[hybrid DFT (HSE06)] Be2CuAlTe4 [I-42m]: bulk modulus = 56 GPa
[EAM (force field)] TaCoNi2 [P4/mmm]: bulk modulus = 219 GPa
[rVV10] Ge6H16O4P2 [P-1]: bulk modulus = 13 GPa
[DFT (PBEsol)] SrIn [Pm-3m]: bulk modulus = 31 GPa
[DFT (PBEsol)] TaRh2 [Immm], on the lattice of TaPd2: bulk modulus = 230 GPa
[DFT (r2SCAN)] HoFe3Zn2 [P6/mmm]: bulk modulus = 104 GPa
[SevenNet-0 (machine-learned potential)] YRhH6 [R-3m]: bulk modulus = 72 GPa
[DFT (PBEsol)] K2CaH4 [I4/mmm]: bulk modulus = 21 GPa
[PET-OMat-S (machine-learned potential)] CoCu6Al [P4/mmm]: bulk modulus = 142 GPa
[DFT-LDA] BaSrHgSn [F-43m]: bulk modulus = 37 GPa
[PET-OMat-S+D3(BJ) (machine-learned potential)] Cs2NpCl6 [Fm-3m]: bulk modulus = 12 GPa
[DFT (r2SCAN)] Ba4Mg3Li [P4/mmm]: bulk modulus = 14 GPa
[SevenNet-0 (machine-learned potential)] BeMg3Te4 [P-4m2]: bulk modulus = 43 GPa
[PET-OMAD-S (machine-learned potential)] Mg3Sn2S3Te2 [R3m]: bulk modulus = 54 GPa
[DFT (PBEsol)] Ag3BrI2 [Imm2]: bulk modulus = 35 GPa
[MACE-MPA-0 (machine-learned potential)] CdCeCu2 [P6_3/mmc]: bulk modulus = 62 GPa
[PET-OMat-S (machine-learned potential)] Sc2Cu2GeSiSb2 [P-4m2]: bulk modulus = 83 GPa
[DFT (PBEsol)] ZnZr4In5 [P4/mmm]: bulk modulus = 91 GPa
[hybrid DFT (HSE06)] Nb2NiBi [P2_1/m]: bulk modulus = 150 GPa
[DFT (r2SCAN)] HfZr2N3 [P21/m]: bulk modulus = 267 GPa
[DFT (PBEsol)] Ti4Ni3 [P6/mmm]: bulk modulus = 169 GPa
[PET-OMAD-S (machine-learned potential)] Ag2CaSiS4 [Pmn21]: bulk modulus = 49 GPa
[PET-MAD-S 1.6 (machine-learned potential)] TiRhAgSn [F-43m] (remark: doubtful: the cell is unstable against strain in DFT): bulk modulus = 152 GPa
[PET-OMat-S (machine-learned potential)] MoCo2Ni [P4/mmm]: bulk modulus = 232 GPa